r2SCAN predicts that FeSrO<sub>3</sub> (C2/m, #12) has a volume of 12.1 Å³ per atom.
r²SCAN+D4 predicts that (C<sub>4</sub>H<sub>8</sub>S<sub>2</sub>)(C<sub>2</sub>I<sub>2</sub>) (C2/m, #12) has a volume of 15.3 Å³ per atom.
r2SCAN predicts that BiB<sub>2</sub>AsO<sub>6</sub> (P1, #1) has a volume of 13.0 Å³ per atom.
r²SCAN+U+rVV10 predicts that WCrRa<sub>2</sub>O<sub>6</sub> (Cmc2<sub>1</sub>, #36) has a volume of 14.2 Å³ per atom.